First-principles data

- bare (110) surface of rutile SnO$_2$, band of the Sn-O stretch of O bonded to Mo and two Sn (3 modes per cell) at the reacting site after the step MoO2Cl2 → MoO2Cl* + Cl*, 1.3 nm² cell: r²SCAN+rVV10 (remark: the product may have lower forms) average interatomic distance in the bonds that stretch 2.117 Å, axial component of the bond's Cartesian interatomic force constant 6.2 eV/Å²
- hydroxylated ($\bar{1}$11)-oriented monoclinic HfO$_2$ surface with 2.3 × 10¹⁴ terminal and 2.3 × 10¹⁴ bridging OH per cm², band of the C-C stretch of CH3 bonded to C (mixed with the rock of CH3 bonded to C; bend of CH bonded to two C and Ru; the lower in wavenumber of 2 such; one mode per cell) at the reacting site after the step O-H* + Ru(EtCp)(dmpd) → O-Ru(EtCp)* + Hdmpd (dmpd = 2,4-dimethylpentadienyl), 1.3 nm² cell: r²SCAN+rVV10 (remark: the product may have lower forms) average interatomic distance in the bonds that stretch 1.522 Å, axial component of the bond's Cartesian interatomic force constant 18.7 eV/Å², fraction of the band's vibrational character from the assigned motion 35 %